| Formula | Symmetry | System | Theory | Remark | Energy of formation [eV] |
|---|---|---|---|---|---|
| TlRbTe | Pnma | point defect Tl_i^{×}, 24-atom supercell, referenced to the pure elements | r2SCAN | - | 1.30 |
| 2H-MoS2 | P63/mmc | neutral Li interstitial, 24-atom cell, S-rich | rev-vdW-DF2 | - | -0.62 |
| In3AlP4 | P-4m2 | neutral P-on-In antisite (site 1 of 2), 32-atom cell, from the pure elements | SevenNet-l3i5 (machine-learned potential) | - | 1.41 |
| GeSi3 | P3m1 | point defect Vac_Ge^{×}, in-plane strain: -1.5% biaxial, plane: (0001), cell size: 36 atoms, μ_Si at the Si-rich limit | PET-OMat-S (machine-learned potential) | - | 3.19 |
| CrSi2 | I4/mmm | point defect Vac_Cr^{×}, 27-atom supercell, Cr-rich conditions | PBE | - | 3.06 |
| AlGaP2 | P-4m2 | point defect Vac_P^{×}, 32-atom supercell, referenced to the pure elements | revPBE+D3(BJ) | doubtful: it includes the strain energy of another functional's geometry | 4.23 |
| MnV3Ta2 | R-3m | point defect Va_V^{×}, 24-atom supercell, referenced to the pure elements | r2SCAN | doubtful: it includes the strain energy of another functional's geometry | 3.72 |
| SnSi4Ge5 | Cm | point defect Sn_Si^{×} (site 4 of 4), 30-atom supercell, referenced to the pure elements | BLYP | doubtful: it includes the strain energy of another functional's geometry | 0.80 |